Calculated properties

Formula	Symmetry	Theory	Result
ordered Hf₀.₅Ti₂.₅C₂ (100)	No. 12	r2SCAN	electron work function 3.55 eV
La₃Ni₃Zn	No. 63	PBEsol	cell volume per atom 20.2 Å^3/atom